Within DFT (LDA), a two-dimensional crystal of GeAs2Te4 (#166) (2-layer-thick film) is found to have a directionally averaged hole effective mass (harmonic mean) of 0.388 m_e. Within DFT (r2SCAN), YAgSSe (#4) is found to have a directionally averaged hole effective mass (harmonic mean) of 0.565 m_e. Within hybrid DFT (HSE06), ordered Mg0.5Zn0.5Si0.5Ge0.5P2 (#82) is found to have a directionally averaged hole effective mass (harmonic mean) of 0.339 m_e and a formation energy referenced to the I-4 phases of MgZnSi2P4 and MgZnGe2P4 of 1.773 meV/atom. A two-dimensional crystal of 1T-hafnium disulphide (3-layer-thick film) was studied in DFT (LDA), where its directionally averaged hole effective mass (harmonic mean) equals 0.247 m_e. Within DFT (r2SCAN), LiSc2NbN4 (#42) (remark: doubtful) is found to have a directionally averaged hole effective mass (harmonic mean) of 0.927 m_e. Cs2CaI3Cl (#71) was studied in WC (remark: doubtful), where its directionally averaged hole effective mass (harmonic mean) equals 1.415 m_e. AgZn2GaS4 (#121) was studied in DFT-PBEsol, where its directionally averaged hole effective mass (harmonic mean) equals 0.448 m_e, its Hill-averaged shear modulus G_H equals 28.40 GPa, its Young's modulus (Voigt–Reuss–Hill average) equals 75.79 GPa, its C11 equals 100.5 GPa and its C12 equals 65.09 GPa. YScCO (#12) was studied in DFT-PBEsol (remark: doubtful: the gap is so narrow that the bands may be inverted), where its directionally averaged hole effective mass (harmonic mean) equals 0.351 m_e. Within DFT (LDA), LiBaAlF6 (#149) (remark: doubtful) is found to have a directionally averaged hole effective mass (harmonic mean) of 3.161 m_e. Within MVS, a sheet of GeSe (R-3m) (1 layer) is found to have a directionally averaged hole effective mass (harmonic mean) of 1.860 m_e. A two-dimensional crystal of antimony(III) sulfide (#2) (1L) was studied in r²SCAN+D3(BJ), where its directionally averaged hole effective mass (harmonic mean) equals 1.141 m_e. BiSO3F (#11) was studied in TASK, where its directionally averaged hole effective mass (harmonic mean) equals 1.124 m_e. HfPt2S6 (R-3) was studied in optB88-vdW, where its directionally averaged hole effective mass (harmonic mean) equals 1.093 m_e. KVCl6 (F-43m) was studied in DFT (r2SCAN) (remark: doubtful), where its directionally averaged hole effective mass (harmonic mean) equals 1.638 m_e. Within MVS, a two-dimensional crystal of NaTaOCl4 (#12) (1L) (remark: doubtful) is found to have a directionally averaged hole effective mass (harmonic mean) of 2.505 m_e. ordered Zr0.25Ti0.75NiGe (#215) was studied in DFT-PBEsol, where its directionally averaged hole effective mass (harmonic mean) equals 0.805 m_e, its Hill-averaged shear modulus G_H equals 89.28 GPa, its Young's modulus (Voigt–Reuss–Hill average) equals 225.3 GPa, its largest normal-mode wavenumber at the simulation cell's Brillouin-zone center equals 296.1 cm⁻¹, its formation energy referenced to the F-43m phases of TiNiGe and ZrNiGe equals 15.82 meV/atom and its ν_VRH equals 0.262. BZO (#148) was studied in DFT (LDA), where its directionally averaged hole effective mass (harmonic mean) equals 2.741 m_e. Within rVV10, rhodium tribromide (#12) is found to have a directionally averaged hole effective mass (harmonic mean) of 1.707 m_e. Cs2Cd2OSe2 (#12) was studied in EV93, where its directionally averaged hole effective mass (harmonic mean) equals 0.905 m_e. A two-dimensional crystal of USeO5 (#11) (1L) was studied in r²SCAN+D3(BJ), where its directionally averaged hole effective mass (harmonic mean) equals 2.471 m_e. Pd3PtO2Cl4 (#12) was studied in DFT-PBEsol, where its directionally averaged hole effective mass (harmonic mean) equals 1.610 m_e and its formation energy referenced to the I41/amd phases of Pd2OCl2 and Pt2OCl2 equals -2.672 meV/atom. Cu4Cd2HfSnS8 (#38) was studied in DFT (r2SCAN), where its directionally averaged hole effective mass (harmonic mean) equals 0.489 m_e and its formation energy referenced to the I-42m phases of Cu2CdSnS4 and Cu2CdHfS4 equals 0.583 meV/atom. ordered Ba0.5Sr0.25Ca0.25Te (#10) was studied in DFT-PBEsol, where its directionally averaged hole effective mass (harmonic mean) equals 0.343 m_e and its formation energy referenced to the R-3m phases of BaSrTe2 and BaCaTe2 equals 4.894 meV/atom. Within DFT (LDA), Na3H2I (#71) is found to have a directionally averaged hole effective mass (harmonic mean) of 1.216 m_e.